According to HSE06-D3(BJ)//r2SCAN+rVV10 with a ωB97M-V cluster correction, the etch step (*Si)2SiF2 + H2O(g) → (*Si)SiF2(OH) + *SiH (H2O breaking the Si-Si back bond; once the site has reacted with 1 F2) on Si(100)-(2×1), with one F on each dimer atom (1.18 nm² cell) (remark: r2SCAN+rVV10 missed its lab check on barriers) has an E(TS) − E(adsorbed reactants) of 1.09 eV, an energy of the transition state with respect to the infinitely separated reactants of 0.58 eV and an E_a,rev of 1.68 eV.